DFT results

| Formula | Space group | System | Theory | Remark | Result |
|---|---|---|---|---|---|
| Fe4Pd4Ni5 | - | (100) film, about 9 Å thick (on the ordered crystal's own axes), with Mn for the outermost Fe | DFT-PBEsol | - | density of electronic states g(E) within roughly 0.2 eV on either side of the Fermi level 0.865 states/eV per atom; spin polarization ratio near the Fermi energy -58.53 %; highest spin magnetic moment among all atomic sites 3.879 Bohr magnetons |
| tetragonal Ge2MnPdSr | I-4m2 | - | LDA+SOC | - | density of electronic states g(E) within roughly 0.2 eV on either side of the Fermi level 0.658 states/eV per atom; highest spin magnetic moment among all atomic sites 2.825 Bohr magnetons; maximum on-site orbital magnetic moment (absolute value) 0.006 Bohr magnetons |
| trigonal IrO6Ru2 | P-3m1 | - | DFT (LDA) | - | density of electronic states g(E) within roughly 0.2 eV on either side of the Fermi level 0.361 states/eV per atom |
| hexagonal AlAuC2V4 | P-6m2 | (11-20) face, 7.2 Å film | DFT-HSE06 | - | density of electronic states g(E) within roughly 0.2 eV on either side of the Fermi level 0.463 states/eV per atom |
| AgAl3 | P4/nmm | - | DFT (LDA) | - | density of electronic states g(E) within roughly 0.2 eV on either side of the Fermi level 0.358 states/eV per atom |
| tetragonal Cr2Rh3Zn | P4/mmm | - | v2-sregTM | - | density of electronic states g(E) within roughly 0.2 eV on either side of the Fermi level 0.766 states/eV per atom; spin polarization ratio near the Fermi energy 74.18 %; highest spin magnetic moment among all atomic sites 2.371 Bohr magnetons |
| tetragonal CuHfPt2 | I4/mmm | - | MS-B86bl | - | density of electronic states g(E) within roughly 0.2 eV on either side of the Fermi level 0.360 states/eV per atom; Fermi velocity averaged over the Fermi surface 6.024 10⁵ m/s |
| tetragonal Co3Pt5 | P4/mmm | (110) face, 9.5 Å film | DFT-PBEsol | - | density of electronic states g(E) within roughly 0.2 eV on either side of the Fermi level 1.187 states/eV per atom; spin polarization ratio near the Fermi energy -55.23 %; highest spin magnetic moment among all atomic sites 2.054 Bohr magnetons |
| monoclinic Pd3Ta | P2_1/m | (100) face, 9.5 Å film | DFT-HSE06 | - | density of electronic states g(E) within roughly 0.2 eV on either side of the Fermi level 0.414 states/eV per atom |
| hexagonal MoSb2Y6 | P-62m | (10-10) face, 14.0 Å film | DFT (LDA) | - | density of electronic states g(E) within roughly 0.2 eV on either side of the Fermi level 0.868 states/eV per atom |
| tetragonal GeRuSi | P4/nmm | - | DFT-PBEsol | - | density of electronic states g(E) within roughly 0.2 eV on either side of the Fermi level 0.275 states/eV per atom |
| Hf8Al | I4/mmm | (001) surface, 4.3 Å film | DFT-r2SCAN | - | density of electronic states g(E) within roughly 0.2 eV on either side of the Fermi level 0.912 states/eV per atom |
| NbSn2 | I4/mcm | - | DFT (LDA) | - | density of electronic states g(E) within roughly 0.2 eV on either side of the Fermi level 0.641 states/eV per atom |
| orthorhombic CN2Ti3 | Cmcm | (110) face, 8.0 Å film | DFT (LDA) | - | density of electronic states g(E) within roughly 0.2 eV on either side of the Fermi level 0.295 states/eV per atom |
| Nb2MoGa2 | P4/mbm | (101) surface, 6.2 Å film | DFT-PBEsol | - | density of electronic states g(E) within roughly 0.2 eV on either side of the Fermi level 0.665 states/eV per atom |
| L12 Co3V | - | - | HSEsol | - | density of electronic states g(E) within roughly 0.2 eV on either side of the Fermi level 0.306 states/eV per atom; Fermi velocity averaged over the Fermi surface 4.603 10⁵ m/s |
| MgMoTi2 | - | film, in (110) orientation,, about 9 Å thick (on the ordered crystal's own axes), with Ca for the outermost Mg | DFT-r2SCAN | - | density of electronic states g(E) within roughly 0.2 eV on either side of the Fermi level 1.171 states/eV per atom |
| tetragonal Ru2Ta3W | P4/mmm | (101) face, 12.0 Å film | r2SCAN+SOC | - | density of electronic states g(E) within roughly 0.2 eV on either side of the Fermi level 0.719 states/eV per atom |
| rhombohedral Se3Ti2 | R-3c | (10-11) face, 10.3 Å film | DFT-PBEsol | - | density of electronic states g(E) within roughly 0.2 eV on either side of the Fermi level 0.643 states/eV per atom |
| cubic NbTi | Pm-3m | (110) face, 13.7 Å film | DFT (LDA) | - | density of electronic states g(E) within roughly 0.2 eV on either side of the Fermi level 1.737 states/eV per atom |
| hexagonal Cu3Pt | P6_3/mmc | (0001) face, 4.2 Å film | BLYP | doubtful | density of electronic states g(E) within roughly 0.2 eV on either side of the Fermi level 0.425 states/eV per atom |
| PtSi | - | film, in (100) orientation,, about 8 Å thick, with Ge for the outermost Si | DFT-PBEsol | - | density of electronic states g(E) within roughly 0.2 eV on either side of the Fermi level 0.435 states/eV per atom |
| Ti3W2Zn | - | film, in (110) orientation,, about 9 Å thick | DFT-r2SCAN | - | density of electronic states g(E) within roughly 0.2 eV on either side of the Fermi level 1.218 states/eV per atom |
| Ag4Cu | P4/mmm | (110) surface, 6.1 Å film | DFT-PBEsol | - | density of electronic states g(E) within roughly 0.2 eV on either side of the Fermi level 0.299 states/eV per atom |
| tetragonal C4Hf3Zr | P4/mmm | (110) face, 11.6 Å film | HISS | - | density of electronic states g(E) within roughly 0.2 eV on either side of the Fermi level 0.093 states/eV per atom |
| monoclinic AgF5Fr | C2/m | - | DFT-r2SCAN | - | density of electronic states g(E) within roughly 0.2 eV on either side of the Fermi level 0.075 states/eV per atom |
| Ba2AuO4 | I4/mmm | (001) surface, 6.4 Å film | DFT-r2SCAN | - | density of electronic states g(E) within roughly 0.2 eV on either side of the Fermi level 0.093 states/eV per atom |
| trigonal SiSnTe3 | P-31m | two-dimensional structure, 1 layer | N12 | - | density of electronic states g(E) within roughly 0.2 eV on either side of the Fermi level 0.449 states/eV per atom |
| rhombohedral Co3PdTi4 | R-3m | - | DFT-PBEsol | - | density of electronic states g(E) within roughly 0.2 eV on either side of the Fermi level 1.177 states/eV per atom; spin polarization ratio near the Fermi energy 4.68 %; arithmetic mean of the Voigt and Reuss shear moduli 26.90 GPa; Hill Young's modulus EH 76.78 GPa; C11 231.8 GPa; C12 167.1 GPa |
| InMgPt2 | - | film, in (100) orientation,, about 8 Å thick ({110} on the underlying tetragonal axes) | MS-PBEl | doubtful | density of electronic states g(E) within roughly 0.2 eV on either side of the Fermi level 0.429 states/eV per atom |
| orthorhombic Ni2P3Ti4 | Amm2 | (010) face, 16.1 Å film | HSEsol | - | density of electronic states g(E) within roughly 0.2 eV on either side of the Fermi level 0.427 states/eV per atom |
| Pt3Ni | I4/mmm | (100) surface, 5.7 Å film | DFT-HSE06 | doubtful: the cells may be in different spin or electronic states, so their differences needn't come from the stated change | density of electronic states g(E) within roughly 0.2 eV on either side of the Fermi level 0.431 states/eV per atom; spin polarization ratio near the Fermi energy -19.98 %; highest spin magnetic moment among all atomic sites 1.511 Bohr magnetons |